RuAsTe (P-1, #2) by r²SCAN => lattice constant a 6.328 Å, lattice constant b 6.394 Å, lattice constant c 6.439 Å